First-principles data

Compound  System  Functional  Remark  Nitrogen doping energy ΔE for film + NH3 → doped film + H2O [eV per N]
vacuum-separated Hf0.5Zr0.5O2 (-111) slab containing 6 cation layers and constructed from the monoclinic structure (space group P21/c)  Hf and Zr in alternate planes, with 2 H2O taken up on each face, doped with 2 N for O and 1 O vacancy per 44 Å² cell, dopants in the outermost cation layer at the face with the higher vacuum level before doping  one-shot HSE06 on r2SCAN+rVV10 orbitals and geometries  not checked against measurements  1.085